{"compound": "Si₆C₅Ge", "space_group": "Pmm2, orthorhombic", "system": "B-on-C substitution (site 3 of 3), 20% B doping", "method": "GFN1-xTB (tight binding)", "density of states within about 0.4 eV of the Fermi level [states/eV per atom]": 0.095}
{"compound": "In₃Ga₂", "space_group": "I4/mmm, tetragonal", "system": "Sn-on-In substitution (12-fold site), 1/15 substitution", "method": "PBE+D3(BJ)", "remark": "doubtful", "density of states within about 0.4 eV of the Fermi level [states/eV per atom]": 0.413}
{"compound": "CrSb₂", "space_group": "Pnnm, orthorhombic", "system": "Si-on-Sb substitution, 1/16 substitution", "method": "DFT-PBE", "remark": "not the ground state", "density of states within about 0.4 eV of the Fermi level [states/eV per atom]": 0.493, "spin polarisation near the Fermi level [%]": -10.90, "net spin moment of the cell [μB]": 22.81, "largest spin moment on one atom [μB]": 2.909}
{"compound": "Ti₂CrN₃", "space_group": "P3̄m1, trigonal", "system": "W-on-Ti substitution, 12.5% W doping", "method": "DFT (r2SCAN)", "density of states within about 0.4 eV of the Fermi level [states/eV per atom]": 0.297, "spin polarisation near the Fermi level [%]": -8.15, "net spin moment of the cell [μB]": 11.02, "largest spin moment on one atom [μB]": 2.731}
{"compound": "Ba₂TiNbO₆", "space_group": "P4/mmm, tetragonal", "system": "Cl-on-O substitution (next to 1 Nb and 1 Ti), 16.7% Cl doping", "method": "DFT (r2SCAN)", "density of states within about 0.4 eV of the Fermi level [states/eV per atom]": 0.326}
{"compound": "θ-Al₂Cu", "space_group": "I4/mcm, tetragonal", "system": "Fe-on-Cu substitution, 1/8 substitution", "method": "DFT-PBEsol", "density of states within about 0.4 eV of the Fermi level [states/eV per atom]": 0.399}
{"compound": "Pt3S2Se4", "space_group": "P-3m1", "system": "Rh substituting for Pt (next to 6 Se), 1 in 12", "method": "r2SCAN+D3(BJ)-ATM", "density of states within about 0.4 eV of the Fermi level [states/eV per atom]": 0.158}
{"compound": "TaMoS₂Se₂", "space_group": "P3m1, trigonal", "method": "rev-vdW-DF2", "density of states within about 0.4 eV of the Fermi level [states/eV per atom]": 0.355}
{"compound": "AuIn₄", "space_group": "Ccce, orthorhombic", "method": "DFT-PBEsol", "density of states within about 0.4 eV of the Fermi level [states/eV per atom]": 0.417}
{"compound": "ZrSi2-type HfSi₂", "system": "Ge-on-Si substitution (next to 4 Hf and 4 Si), 25% Ge doping", "method": "DFT-PBEsol", "density of states within about 0.4 eV of the Fermi level [states/eV per atom]": 0.260}
{"compound": "Sr₃ZrTiRuO₉", "space_group": "P3m1, trigonal", "system": "La-on-Sr substitution (site 2 of 3), 16.7% La doping", "method": "DFT-PBEsol", "density of states within about 0.4 eV of the Fermi level [states/eV per atom]": 0.221, "spin polarisation near the Fermi level [%]": -60.65, "net spin moment of the cell [μB]": 3, "largest spin moment on one atom [μB]": 0.826}
{"compound": "ZrSnTe", "space_group": "P4/nmm, tetragonal", "method": "DFT-PBE", "density of states within about 0.4 eV of the Fermi level [states/eV per atom]": 0.283}
{"compound": "BaPd₂As₂", "space_group": "P2/m, monoclinic", "method": "DFT-PBEsol", "density of states within about 0.4 eV of the Fermi level [states/eV per atom]": 0.443}
{"compound": "LiTi₂O₄", "space_group": "I4₁/amd, tetragonal", "system": "Ag-on-Li substitution, 1/4 substitution", "method": "DFT-PBE", "density of states within about 0.4 eV of the Fermi level [states/eV per atom]": 0.366}
{"compound": "ZnBi", "space_group": "Pbca, orthorhombic", "method": "revPBE+D3(BJ)", "density of states within about 0.4 eV of the Fermi level [states/eV per atom]": 0.135}
{"compound": "YCu₂Er", "space_group": "Fm3̄m, cubic", "method": "DFT-PBEsol", "density of states within about 0.4 eV of the Fermi level [states/eV per atom]": 1.665, "spin polarisation near the Fermi level [%]": -62.55, "largest spin moment on one atom [μB]": 2.545}
{"compound": "NaPd₃O₄", "space_group": "Pm3̄n, cubic", "system": "Hf-on-Na substitution, 1/4 substitution", "method": "RPBE", "density of states within about 0.4 eV of the Fermi level [states/eV per atom]": 0.251}
{"compound": "LaAl2Ge2", "space_group": "P-3m1", "system": "under -1.5% of biaxial strain in the (0001) plane", "method": "DFT (r2SCAN)", "density of states within about 0.4 eV of the Fermi level [states/eV per atom]": 0.331}
{"compound": "SnSi2Ge", "space_group": "P3m1", "method": "PW91", "density of states within about 0.4 eV of the Fermi level [states/eV per atom]": 0.066}
{"compound": "VPt₃Se₈", "space_group": "P3̄m1, trigonal", "method": "PBE+D3(BJ)", "density of states within about 0.4 eV of the Fermi level [states/eV per atom]": 0.382, "spin polarisation near the Fermi level [%]": 42.59, "largest spin moment on one atom [μB]": 1.636}
{"compound": "NbC", "space_group": "I4/mmm, tetragonal", "system": "S-on-C substitution, biaxial ε_∥ = +1.6% on (001), 6.25% S", "method": "DFT-PBEsol", "density of states within about 0.4 eV of the Fermi level [states/eV per atom]": 0.338}
{"compound": "W2C", "space_group": "P-31m", "method": "DFT-PBEsol", "density of states within about 0.4 eV of the Fermi level [states/eV per atom]": 0.546}
{"compound": "IrPt₃Al₆", "space_group": "P3m1, trigonal", "method": "DFT-PBEsol", "density of states within about 0.4 eV of the Fermi level [states/eV per atom]": 0.259}
{"compound": "Mo₃ReS₈", "space_group": "Pmm2, orthorhombic", "system": "Cl-on-S substitution (site 4 of 4), 1/16 substitution", "method": "GFN1-xTB (tight binding)", "remark": "doubtful: it relaxed to a cell whose proportions differ from the given one's by over 8%", "density of states within about 0.4 eV of the Fermi level [states/eV per atom]": 0.337}